Cu(hfac)(cod) adsorbed on Al-terminated θ-CuAl2(001) precovered with 15.9 Al per nm², 1.83 nm² cell, cod: 1,5-cyclooctadiene, hfac: hexafluoroacetylacetonate / rev-vdW-DF2 (remark: the surface itself rearranges) / shortest Cu–Al bond length between adsorbate and surface 2.47 Å / shortest O–Al bond length between adsorbate and surface 1.80 Å / shortest C–Al bond length between adsorbate and surface 2.13 Å / longest Cu-C bond length in the adsorbate 2.25 Å / length of the longest C-C bond within the adsorbed species 1.56 Å / longest O-C bond length in the adsorbate 1.45 Å